Formula & Space group & System & Method & Remark & Electron affinity (EA) [eV] \\
\hline
Ti2Ni2GaSb(101) slab & I-42d & outermost layer Ni, subsurface TiSb, Ni and TiGa, from the bulk band edges & hybrid DFT (HSE06) & - & 3.78 \\
K3P(10-11) slab & P6_3/mmc & outermost layer K, subsurface 2 K, from the bulk band edges & hybrid DFT (HSE06) & - & 1.21 \\
double perovskite Ba2ScNbO6(110) slab & - & outermost layer a half layer of O, subsurface a half layer of O and Ba2ScNbO2, from the bulk band edges & DFT (r2SCAN) & - & 3.19 \\
Cu2Al2Te3Se(110) slab & C2 & outermost layer Se, subsurface Al, from the bulk band edges & r2SCAN+rVV10 & - & 3.69 \\
DySI & Pmmn & (013) surface, ending in I over S and Dy, from the bulk band edges & r2SCAN+rVV10 & 4f levels left out & 3.78 \\
wurtzite BP(10-10) slab & P6_3mc & outermost layer BP, subsurface BP, from the bulk band edges & hybrid DFT (HSE06) & - & 3.49 \\
CdSiN2(010) slab & Pna2_1 & outermost layer N, subsurface CdSi, from the bulk band edges & DFT (r2SCAN) & - & 3.78 \\
LaAgW2O8 & C2/m & (11-1) surface, ending in O over O, from the bulk band edges & hybrid DFT (HSE06) & - & 3.96 \\
Tl5Se2I & I4/mcm & (101) surface, ending in half a plane of Tl over Se, from the bulk band edges & r2SCAN+rVV10 & - & 3.23 \\
CuNbO3F & P-1 & (100) surface, ending in F over CuNbO2, from the bulk band edges & hybrid DFT (HSE06) & - & 4.76 \\
BaCa2(CO3)2F2 & Cmcm & (100) surface, ending in BaF2 over CaO, from the bulk band edges & DFT (r2SCAN) & - & 0.10 \\
RhSbS & P213 & (110) surface, ending in S over Rh, from the bulk band edges & DFT (r2SCAN) & - & 4.11 \\